Calculations on Co₅Fe₃Mn₂ [P4/mmm] (at 12 GPa) with BLYP yield a magnetization M of 0.69 Bohr magnetons per atom.
Calculations on Cd₃MgS₂Se₂ [R3m] (+3% biaxial strain in the (0001) plane, other dimensions held) with DFT (PBEsol) (remark: doubtful: the gap is so narrow that the bands may be crossed or inverted) yield a theoretical min. direct gap of 0.279 eV.
With GW (G0W0@r²SCAN), we obtain for SNF [P-42₁c] (at 3 GPa) a theoretical min. direct gap of 6.079 eV and a median ħω of optical transitions of 11.68 eV.
With HSE06@PBE, we obtain for KBe2BO3H2 [R32] a theoretical bandgap of 6.02 eV.
With DFT-LDA, we obtain for PdNaCsSe₂ [Imm2] a hole effective mass m_h* harmonically averaged over directions of 0.686 m₀.
Calculations on W₅Ta₂Ti [Pm] with r²SCAN+SOC yield a theoretical bandgap of 0.00 eV.
Calculations on VKSe₂O₈ [C2/m] (on the lattice of KVS2O8) with DFT (PBEsol) yield a magnetization M of 0.17 Bohr magnetons per atom.
With MACE-MPA-0 (machine-learned potential), we obtain for Co2Zn2AlSn [Amm2] a VRH shear modulus G of 54.29 GPa, a Young's modulus E in the Hill approximation of 139.5 GPa, a ν (Hill average) of 0.285, a polycrystalline longitudinal elastic wave velocity v_l of 5.158 km/s, an aggregate shear-wave velocity V_S of 2.830 km/s and a Debye characteristic temperature from elastic data of 372.0 K.
With DFT (PBEsol), we obtain for NiCo₃ [R-3m] (-3% biaxial strain in the (0001) plane) (remark: doubtful) an E_strain of 36.15 meV atom⁻¹.
With OFR2, we obtain for B₄NAsSb₂ [P3m1] (remark: doubtful: it includes the strain energy of another functional's geometry) a formation energy from the elements of 0.48 eV/atom.
Calculations on CoPtCu5 [Cm] with r2SCAN meta-GGA yield a magnetization M of 0.27 Bohr magnetons per atom.
Calculations on LaCuAg3Si2 [Amm2] (-1.5% biaxial strain in the (001) plane) with r2SCAN meta-GGA yield an average volume per atom of 18.0 Å³ per atom.
With DFT (PBEsol), we obtain for CuCr5Se8 [F-43m] a formation energy from the elements of -0.43 eV/atom.
With LAK, we obtain for SnCaSr₂O [P4/mmm] an average volume per atom of 26.5 Å³ per atom.
Calculations on LaSO [Cmce] with GW (G0W0@HSE06) yield a strong-absorption edge at α = 10 × 10⁴ cm⁻¹ of 5.156 eV, a reflectivity at 589 nm of 14.44 %, a n(589 nm) of 2.226, an absorption index k at 589 nm of 0.000, a n(193 nm) of 3.264 and an absorption index k at 193 nm of 0.873.
With DFT (PBEsol), we obtain for Ni₂LaMgP₂ [P-3m1] a formation energy from the elements of -0.94 eV/atom.
Calculations on Mg2HgZnS4 [I-42m] with PET-OMat-S+D3(BJ) (machine-learned potential) yield a VRH shear modulus G of 19.76 GPa, a Young's modulus E in the Hill approximation of 53.58 GPa, a stiffness matrix element C11 of 78.69 GPa, a stiffness matrix element C12 of 55.60 GPa, a stiffness matrix element C13 of 53.97 GPa and a stiffness matrix element C33 of 73.73 GPa.
With DFT (PBEsol), we obtain for PdFe₂ [P-3m1] (on the lattice of Fe2Ni) a near-Fermi-level density of states (DOS, window half-width ≈ 0.2 eV) of 1.184 states/eV per atom, a spin polarization ratio near the Fermi energy of -57.71 % and a largest local spin magnetic moment μ_spin of 2.709 Bohr magnetons.
Calculations on CoGe2 [I4/mcm] with PBEsol+DMFT yield a max. long-lived d moment (PM state) of 0.112 Bohr magnetons, an instantaneous d-shell moment (maximum over sites) of 1.374 Bohr magnetons and a ratio of the quasiparticle effective mass to the band mass of 1.238.
Calculations on MoTi₄HfSi₄ [P4/m] with LAK yield a near-Fermi-level density of states (DOS, window half-width ≈ 0.2 eV) of 0.411 states/eV per atom.
Calculations on Ni4IrPdGe2 [P-4m2] with HSE03 yield a near-Fermi-level density of states (DOS, window half-width ≈ 0.2 eV) of 0.667 states/eV per atom.
With BEEF-vdW, we obtain for Ag3TlZrS4 [P-43m] a stiffness matrix element C44 of 2.35 GPa, a ν (Hill average) of 0.413, a polycrystalline longitudinal elastic wave velocity v_l of 2.724 km/s, an aggregate shear-wave velocity V_S of 1.050 km/s and a Debye characteristic temperature from elastic data of 115.4 K.
Calculations on IrMoTaMn [F-43m] with SCAN (remark: doubtful) yield a near-Fermi-level density of states (DOS, window half-width ≈ 0.2 eV) of 0.695 states/eV per atom, a ⟨v_F⟩ of 2.885 10⁵ m/s, a spin polarization ratio near the Fermi energy of 83.25 % and a largest local spin magnetic moment μ_spin of 3.485 Bohr magnetons.
Calculations on Ti₃Sr₂BaO₉ [P4/mmm] (+1% biaxial strain in the (100) plane) with HSE06 hybrid DFT yield a theoretical min. direct gap of 3.507 eV.